Calculated properties

Task: estimate the PBEsol result for the (010) surface of YNiGa (space group Pnma) (4.2 Å film).
Answer: WF 3.2 eV

Q: What does LDA give for a neutral O vacancy in K2FeO6I (space group Fm-3m) (40-atom cell) (remark: not the ground state; doubtful: the moment doesn't fit the electron count, so bands are partly filled on this k-mesh)?
A: The total spin moment per cell is 19.82 μ_B and the largest atomic spin magnetic moment is 3.994 μ_B.